First-principles data

Calculations on magnesium-site gadolinium in MgO (Fm-3m) (charge +1) with r²SCAN + T-matrix (remark: not checked against measurements; the defect's scattering is probably a little low; a weak resonance can come from the cell's size) yield a frequency of resonant phonon scattering of 3.9 THz.
With r²SCAN + T-matrix, we obtain for Ce on Al's site in wurtzite AlN (P63mc) (charge +1) (remark: not checked against measurements; the defect's scattering is probably a little low; a weak resonance can come from the cell's size) a frequency of resonant phonon scattering of 2.6 THz.
Calculations on a substitutional fluorine impurity in diamond (C) (neutral, 1 unpaired electron) with PBEsol (partly with r²SCAN force constants) + T-matrix (remark: not checked against measurements; leaves out scattering by the defect's spin or reorientation; from a small supercell, whose images affect the defect strongly) yield a frequency of resonant phonon scattering of 8.2 THz.
With PBEsol (partly with r²SCAN force constants) + T-matrix, we obtain for carbon-site oxygen in 4H-SiC (P63mc) (4H polytype, hexagonal (h) C site, charge +2) (remark: not checked against measurements; the defect's scattering is probably a little low; a weak resonance can come from the cell's size) a frequency of resonant phonon scattering of 6.1 THz.
Calculations on a substitutional iron impurity in Si-I (charge -1, 1 unpaired electron) with r²SCAN + T-matrix (remark: not checked against measurements; leaves out scattering by the defect's spin or reorientation; rough, as its electronic state depends on the k-points) yield a frequency of resonant phonon scattering of 1.3 THz.
With HSE06 (partly with r²SCAN force constants) + T-matrix, we obtain for silicon-site gallium in β-Si3N4 (charge -1) (remark: not checked against measurements; the defect's scattering is probably a little low; a weak resonance can come from the cell's size; this method makes the pure crystal's conductivity far too high) a frequency of resonant phonon scattering of 5.2 THz.
Calculations on W on B's site in zinc-blende BP (F-43m) (charge +1, 2 unpaired electrons) with PBEsol (partly with r²SCAN force constants) + T-matrix (remark: not checked against measurements; leaves out scattering by the defect's spin or reorientation; from a small supercell, whose images affect the defect strongly) yield a frequency of resonant phonon scattering of 2.5 THz.
With r²SCAN + T-matrix, we obtain for the zinc interstitial in bixbyite In2O3 (charge +2) (remark: not checked against measurements; the defect's scattering is probably a little low; a weak resonance can come from the cell's size) a frequency of resonant phonon scattering of 1.8 THz.
Calculations on the fluorine interstitial in zinc-blende GaAs (charge -1) with PBEsol (partly with r²SCAN force constants) + T-matrix (remark: not checked against measurements; the defect's scattering is probably a little low; a weak resonance can come from the cell's size) yield a frequency of resonant phonon scattering of 1.2 THz.
With PBEsol (partly with r²SCAN force constants) + T-matrix, we obtain for the iron interstitial in beta-Ga2O3 (C2/m) (charge +1, 3 unpaired electrons) (remark: not checked against measurements; the defect's scattering is probably a little low; a weak resonance can come from the cell's size; leaves out scattering by the defect's spin or reorientation; rough, as an atom is too loosely held to be harmonic) a frequency of resonant phonon scattering of 1.1 THz.
With PBEsol (partly with r²SCAN force constants) + T-matrix, we obtain for gallium-site silver in wurtzite GaN (charge -2) (remark: not checked against measurements; the defect's scattering is probably a little low; a weak resonance can come from the cell's size) a frequency of resonant phonon scattering of 2.0 THz.
Calculations on nitrogen-site fluorine in BN (F-43m) (charge +1, 1 unpaired electron) with r²SCAN + T-matrix (remark: not checked against measurements; the defect's scattering is probably a little low; a weak resonance can come from the cell's size; leaves out scattering by the defect's spin or reorientation; rough, as an atom is too loosely held to be harmonic) yield a frequency of resonant phonon scattering of 2.4 THz.
Calculations on Cl on As's site in zinc-blende AlAs (F-43m) (charge +2) with PBEsol (partly with r²SCAN force constants) + T-matrix (remark: not checked against measurements; the defect's scattering is probably a little low; a weak resonance can come from the cell's size; rough, as an atom is too loosely held to be harmonic) yield a frequency of resonant phonon scattering of 0.52 THz.
With r²SCAN + T-matrix, we obtain for germanium-site nickel in zinc-blende GeSi (F-43m) (ordered model, neutral) (remark: not checked against measurements; rough, as its electronic state depends on the k-points; the real, disordered material conducts heat much less well) a frequency of resonant phonon scattering of 1.1 THz.
Calculations on beryllium-site hafnium in bromellite (BeO) (charge +2) with PBEsol (partly with r²SCAN force constants) + T-matrix (remark: not checked against measurements; the defect's scattering is probably a little low; a weak resonance can come from the cell's size; rough, as a distortion around the defect is nearly unstable) yield a frequency of resonant phonon scattering of 2.5 THz.
With PBEsol (partly with r²SCAN force constants) + T-matrix, we obtain for aluminum-site antimony in alpha-Al2O3 (charge +2) (remark: not checked against measurements; the defect's scattering is probably a little low; a weak resonance can come from the cell's size) a frequency of resonant phonon scattering of 4.7 THz.
With r²SCAN + T-matrix, we obtain for Sn on In's site in zinc-blende InAs (F-43m) (charge +1) (remark: not checked against measurements; the defect's scattering is probably a little low; a weak resonance can come from the cell's size; the host's gap nearly or wholly closes in this functional) a frequency of resonant phonon scattering of 2.4 THz.
With PBEsol (partly with r²SCAN force constants) + T-matrix, we obtain for phosphorus-site antimony in cubic InP (F-43m) (neutral) (remark: not checked against measurements) a frequency of resonant phonon scattering of 1.4 THz.
Calculations on zinc-site cadmium in wurtzite ZnO (neutral) with r²SCAN + T-matrix (remark: not checked against measurements) yield a frequency of resonant phonon scattering of 2.1 THz.